Crystal, Symmetry, Method, Reflectance at 589 nm [%], Refractive index at 589 nm, Extinction coefficient at 589 nm, Refractive index at 193 nm, Extinction coefficient at 193 nm
TiSnPtSe6, P3m1, r2SCAN+rVV10, 44.34, 3.737, 2.101, 2.299, 2.063
LaPt4Si, Cmmm, AM05, 60.69, 2.713, 3.717, 1.816, 1.634